Calculated properties

HfO2 [Pca21], W on Hf's site, net spin 1 μB at charge +1 and 2 μB at charge 0; DD-r2SCAN (remark: such values missed their lab check); vertical emission energy for recombination of a conduction band electron with the defect in charge state +1: 2.18 eV; vertical electron photoionization energy of the defect in charge state 0: 4.16 eV; vertical PL energy, valence band hole captured by the defect at q = 0: 2.71 eV; optical ionization energy (vertical) for hole detrapping from charge +1: 4.69 eV
wurtzite AlN [P6_3mc], aluminum-site technetium (Tc_Al), total magnetic moment 1 μB for q = +1 and 0 μB for q = 0; DFT-r2SCAN (remark: such energies were too low in their lab check); vertical emission energy for recombination of a conduction band electron with the defect in charge state +1: 1.85 eV; vertical electron photoionization energy of the defect in charge state 0: 3.16 eV; vertical PL energy, valence band hole captured by the defect at q = 0: 1.75 eV; optical ionization energy (vertical) for hole detrapping from charge +1: 3.06 eV
beta-Si3N4 [P6_3/m], boron-vacancy pair (B_Si–Vac_N), at the N site with 3 Si neighbors (average distance 1.73 Å), spin moment 1 μB in the +1 charge state and 0 μB in the 0 charge state; DFT-HSE06 (remark: one charge is never the lowest (negative U); such energies were too low in their lab check); vertical emission energy for recombination of a conduction band electron with the defect in charge state +1: 3.31 eV; optical ionization energy (vertical) for hole detrapping from charge +1: 2.46 eV
rutile SnO2 [P42/mnm], C on O's site, net spin 1 μB at charge +5 and 0 μB at charge +4, in a metastable form at charge +5; DD-r2SCAN (remark: it has rearranged away from the named sites; one charge is never the lowest (negative U); the same atoms are lower as another defect; a lower electronic state was found; an unsure charge correction; such values missed their lab check); vertical emission energy for recombination of a conduction band electron with the defect in charge state +5: 1.18 eV; optical ionization energy (vertical) for hole detrapping from charge +5: 2.81 eV
HfSiO4 [I4_1/amd], hafnium-site copper (Cu_Hf), total magnetic moment 2 μB for q = -1 and 1 μB for q = -2; HISS (remark: such values missed their lab check); vertical emission energy for recombination of a conduction band electron with the defect in charge state -1: 5.16 eV; vertical electron photoionization energy of the defect in charge state -2: 7.70 eV; vertical PL energy, valence band hole captured by the defect at q = -2: 0.51 eV; optical ionization energy (vertical) for hole detrapping from charge -1: 3.05 eV
wurtzite GaN [P63mc], B on Ga's site next to a vacancy of N, net spin 0 μB at charge +3 and 1 μB at charge +2; DD-r2SCAN (remark: one charge is never the lowest (negative U); such values missed their lab check); vertical emission energy for recombination of a conduction band electron with the defect in charge state +3: 1.54 eV; vertical electron photoionization energy of the defect in charge state +2: 3.60 eV; vertical PL energy, valence band hole captured by the defect at q = +2: 0.09 eV; optical ionization energy (vertical) for hole detrapping from charge +3: 2.15 eV
hexagonal La2O3, oxygen-site carbon (C_O), total magnetic moment 1 μB for q = -1 and 0 μB for q = -2; DD-r2SCAN (remark: the host also self-traps holes; such values missed their lab check); vertical PL energy, valence band hole captured by the defect at q = -2: 3.50 eV; optical ionization energy (vertical) for hole detrapping from charge -1: 4.97 eV
bixbyite In2O3 [Ia-3], indium-site technetium (Tc_In), at the In site with 6 O neighbors (average distance 2.19 Å), spin moment 1 μB in the +3 charge state and 2 μB in the +2 charge state; DD-r2SCAN (remark: the host also self-traps holes; such values missed their lab check); vertical PL energy, valence band hole captured by the defect at q = +2: 0.06 eV; optical ionization energy (vertical) for hole detrapping from charge +3: 2.14 eV